Simulation summary

aqueous conversion of [Co(C6H5O7)(OH)(H2O)2]²⁻ (distorted octahedral, quartet, ligand bound by 1 alcohol OH and 2 carboxyl O, protonated at coordinated alcohol O) to [Co(C6H5O7)(OH)]²⁻ (tetrahedral, quartet, ligand bound by 1 alcohol OH and 2 carboxyl O, protonated at coordinated alcohol O), balanced by liquid water; ligand, in any protonation state: citrate | PBE0-D3(BJ)/SMD//B3LYP-D4 with no outer waters (remark: not checked against measurements) | standard Gibbs energy change at 25 °C: -1.0 kJ/mol
the aqueous conversion of [In(C3H4N2)2(H2O)4]³⁺ (octahedral, singlet, ligand bound by 2 ring N, protonated at ring N ×2) to [In(C3H4N2)2(H2O)5]³⁺ (pentagonal bipyramidal, singlet, ligand bound by 2 ring N, protonated at ring N ×2), balanced by liquid water; ligand, in any protonation state: pyrazole | PBE0-D3(BJ)/SMD//B3LYP-D4 with no outer waters (remark: not checked against measurements) | standard Gibbs energy change at 25 °C: 19.2 kJ/mol
aqueous conversion of [Mn(OH)3(H2O)3] (octahedral, quintet) to [Mn(OH)3(H2O)2] (square pyramidal, quintet), reaction balanced with liquid water | PBE0-D3(BJ)/SMD//B3LYP-D4 with no outer waters (remark: not checked against measurements) | standard Gibbs energy change at 25 °C: -5.5 kJ/mol
aqueous conversion of [Ca(C5H7O2)(H2O)5]⁺ (pentagonal bipyramidal, singlet, ligand bound by 2 carbonyl O) to [Ca(C5H7O2)(H2O)4]⁺ (octahedral, singlet, ligand bound by 2 carbonyl O), balanced by liquid water; ligand, in any protonation state: acetylacetonate | LC-ωPBE-D3(BJ)/SMD//B3LYP-D4 with no outer waters (remark: not checked against measurements) | standard Gibbs energy change at 25 °C: 1.8 kJ/mol
aqueous conversion of [TiOF(H2O)4]⁺ (distorted octahedral, singlet) to [TiF(OH)2(H2O)2]⁺ (trigonal bipyramidal, singlet), reaction balanced with liquid water | r2SCAN-D4/SMD//B3LYP-D4 with no outer waters (remark: not checked against measurements) | standard Gibbs energy change at 25 °C: 9.0 kJ/mol
aqueous conversion of [Zn(C2H8N2)(OH)(H2O)2]⁺ (distorted trigonal bipyramidal, singlet, ligand bound by 2 amine N) to [Zn(C2H8N2)(OH)(H2O)]⁺ (tetrahedral, singlet, ligand bound by 2 amine N), balanced by liquid water; ligand, in any protonation state: ethylenediamine | PBE0-D3(BJ)/SMD//B3LYP-D4 with no outer waters (remark: not checked against measurements) | standard Gibbs energy change at 25 °C: -9.6 kJ/mol
aqueous conversion of [Zn(HO2)(H2O)5]⁺ (octahedral, singlet, ligand bound by 1 O, protonated at O) to [Zn(HO2)(H2O)4]⁺ (trigonal bipyramidal, singlet, ligand bound by 1 O, protonated at O), balanced by liquid water; ligand, in any protonation state: peroxide | LC-ωPBE-D3(BJ)/SMD//B3LYP-D4 with no outer waters (remark: not checked against measurements) | standard Gibbs energy change at 25 °C: -5.4 kJ/mol
aqueous conversion of [Ti(C7H4O3)(OH)2(H2O)2] (distorted octahedral, singlet, ligand bound by 1 carboxyl O and 1 phenolic O) to [Ti(C7H4O3)(OH)2(H2O)] (trigonal bipyramidal, singlet, ligand bound by 1 carboxyl O and 1 phenolic O), balanced by liquid water; ligand, in any protonation state: salicylate | r2SCAN-D4/SMD//B3LYP-D4 with no outer waters (remark: not checked against measurements) | standard Gibbs energy change at 25 °C: 4.3 kJ/mol